First-principles data

crystal; system; method; remark; shortest distance from the molecule's H to the surface's Ru [Å]; elongation of the molecule's most stretched H-H bond on adsorption [%]; net Bader charge of the adsorbed molecule [e]
pristine Ru(10-10); H2 adsorbed, 0.92 nm² cell; r2SCAN+rVV10; "r2SCAN+rVV10's magnetism here may be an artefact; the adsorbed molecule has a nearly broken bond"; 1.72; 25; -0.08